Computed values

crystal; system; method; remark; strongest-binding-site segregation energy, relative to the most stable site in bulk Ir (negative if bound) [eV]
fcc Ir Σ3(111)[1-10] symmetric tilt GB (coherent twin) with Cl solute; boundary loaded with 1.3 solute atoms per nm²; GGA-PBEsol; the same calculation in r2SCAN missed its lab check; -0.17